Calculated properties

compound	symmetry	theory	calculated direct gap Eg,dir [eV]
C2H6Se6	P21/c	DFT (LDA)	0.496